DFT results

Within DFT-HSE06, antimony on the niobium site (SbNb) in cubic Rb2NbCl6 [No. 225] (1 in 4) (remark: doubtful: the average over energy may be far from the value at the Fermi level itself, and can even change the other way) is found to have a near-Fermi-level density of states (DOS, window half-width ≈ 0.4 eV) of 0.547 states/eV per atom.